DFT results

| Crystal | Symmetry | Functional | Calculated max. energy gap near EF [eV] | Calculated E_LUMO − E_HOMO [eV] | experimental value |
|---|---|---|---|---|---|
| Bi₂TiMoO₈ | C2, #5 | RPBE | 1.782 | 1.782 | - |
| t-Se | - | DFT-r2SCAN | 0.669 | 0.669 | band gap = 1.74 eV |